Compound & Case & Theory & Remark & Effective correlation energy U (charge +1) [eV] \\
\hline
interstitial C near the interface between nitrided SiO$_2$ and the polar faces of 4H-SiC & 2.2 Å into the amorphous SiO2 from interface 2, the C face, (000-1), of 4H-SiC against nitrided SiO2, bonded to 1 O + 1 Si at charge +2, bonded to 1 O + 2 Si at charge -2 & DFT-HSE06 & one site in one model; includes a wider rearrangement of the stack; not converged with the cell's size; this method missed its lab check & -1.09 \\